Simulation summary

Within PBE0@PBE, cotunnite (Cl2Pb) [Pnma, no. 62] (under biaxial strain of +3% in the (001) plane) is found to have a computed minimum vertical band gap of 5.645 eV. Experimentally, unstrained Cl2Pb (orthorhombic, Pnma) has a band gap of 4.86 eV (5 K, from n=1 and n=2 excitons, assumed hydrogenic, exciton series).

Within DFT (PBE), ordered Ge0.25Si0.75 [P3m1, no. 156] (under biaxial strain of +1% in the (10-10) plane) is found to have an atomic volume of 22 Å^3/atom.

Within DFT (PBEsol), ordered Si0.25Ge0.75 [P-4m2, no. 115] (remark: without LO-TO splitting) is found to have a highest phonon wavenumber at q = 0 (without LO–TO splitting) of 392 cm^-1.

VCoSi [F-43m] (+3% biaxial strain in the (001) plane, other dimensions held) was studied in DFT (r2SCAN), where its lowest optical phonon frequency at Γ (imaginary shown as negative) equals 266.1 cm^-1.

Within DFT (r2SCAN), CGeSi2 [I-42d, no. 122] is found to have a cell length a of 4.971 angstrom, a unit cell dimension c of 9.643 angstrom, a theoretical density of 3.925 g/cc, a mean nearest-neighbour distance of 2.049 angstrom, a shortest bond length from C to its first coordination sphere of 1.949 angstrom and a maximum first-shell C–neighbour separation r_max of 1.949 angstrom.

Within WC, Nb2C (niobium carbide) [Fd-3m, no. 227] is found to have an average DOS within approximately ±0.4 eV of the Fermi level of 0.721 states/eV per atom.

BeLa2Sb2Se [P-6m2, no. 187] was studied in hybrid DFT (HSE06), where its computed bandgap equals 1.0 eV.

Within HSE03, LiCu3O2 (lithium copper oxide) [R-3m, no. 166] (pressure: 2.5 GPa) is found to have a computed bandgap of 2.4 eV.

Within vdW-DF-cx, PdAs2 (palladium arsenide) [I4/mmm, no. 139] (under biaxial strain of +2.4% in the (001) plane) is found to have an average DOS within approximately ±0.2 eV of the Fermi level of 0.414 states/eV per atom, a Fermi velocity averaged over the Fermi surface of 7.802 10⁵ m/s, an E_strain of 7.175 meV/atom and a mean in-plane normal stress in the tension-positive convention of 2.556 GPa.

Within DFT (PBE), a two-dimensional structure of TiBr3 (titanium bromide) (uniaxially strained by -0.75% along a shortest lattice vector) is found to have a work function φ of 4.8 eV.

Within DFT-LDA, PbPdO2 (lead palladium oxide) [Imma, no. 74] is found to have a computed bandgap of 0.0 eV.

ordered As2S1.5Te1.5 [Immm, no. 71] (pressure: 2 GPa) was studied in DFT-LDA, where its average DOS within approximately ±0.2 eV of the Fermi level equals 0.485 states/eV per atom.

Within optB88-vdW, ordered In0.25Ga0.75Te [P3m1, no. 156] (remark: doubtful) is found to have an electron effective mass of 0.07 m_0.

GeN3P [Amm2, no. 38] was studied in PBE+D3(BJ), where its hole effective mass (harmonic mean over directions) equals 0.851 m_0.

VReTe4 [P-6m2] (on the lattice of MoReTe4) was studied in rev-vdW-DF2, where its total magnetic moment per atom equals 0.2 μB/atom.

Within DFT (PBE), NaLiMn2Se4 (sodium lithium manganese selenide) [Pm, no. 6] is found to have a computed bandgap of 0.0 eV.

Within PET-OMat-S (machine-learned potential), EuZn2Ge2 (europium zinc germanide) [P4/nmm, no. 129] (under biaxial strain of +4.5% in the (110) plane) is found to have an E_strain of 26.18 meV/atom and a mean in-plane normal stress in the tension-positive convention of 4.306 GPa.

Within DFT (r2SCAN), TiWAl2 [Pmmm] is found to have an average DOS within approximately ±0.2 eV of the Fermi level of 0.462 states/eV per atom and a Fermi velocity averaged over the Fermi surface of 4.571 10⁵ m/s.

Within B3LYP, ordered Cd0.5Hg0.5Se [P3m1, no. 156] is found to have a computed bandgap of 0.8 eV.

Within LAK, Hf2O8SiSn [I-4m2, no. 119] (under biaxial strain of +3% in the (001) plane) is found to have an electron effective mass of 0.56 m_0.

Within PET-OMat-S (machine-learned potential), a two-dimensional structure of MoTe2 (molybdenum telluride) (biaxially strained in plane by -1.2%) (remark: without LO-TO splitting) is found to have a highest phonon wavenumber at q = 0 (without LO–TO splitting) of 292 cm^-1.

Sc2LuAlO6 (scandium lutetium aluminum oxide) [P-6m2, no. 187] (pressure: 3 GPa) was studied in DFT (r2SCAN), where its computed minimum vertical band gap equals 4.170 eV.

Within DFT (PBEsol), SiO2 [Pna21] (+2.25% shear strain between [100] and [010]) is found to have an electron effective mass of 0.53 m_0. In experiments on SiO2 (amorphous), the electron mass is 0.5 m_e (film, tunnelling effective mass, thermally grown thin oxide, Fowler-Nordheim tunnelling).

the Nb-W-Mo compound Nb2WMo2 [R-3m, no. 166] (under biaxial strain of -3% in the (0001) plane) was studied in LAK, where its computed bandgap equals 0.0 eV.